Crystal	Space group	Functional	Density of states within about 0.2 eV of the Fermi level [states/eV per atom]
In3AlNAs3	Cm	DFT (LDA)	0.109
trigonal Ta<sub>4</sub>CN	P-3m1	AM05	0.350